{"compound": "baddeleyite-type hafnium dioxide", "system": "Hf monovacancy, charge +1, spin 1/2, about C1 symmetry, nucleus: Hf with 7 O at 2.01 to 2.36 Å, 2.1 Å from the atom with the most spin", "method": "r2SCAN on HSE06 geometries", "remark": "a lower, rearranged state exists; the state is in doubt", "integrated spin magnetization in the atom's Voronoi volume [electrons]": -0.013}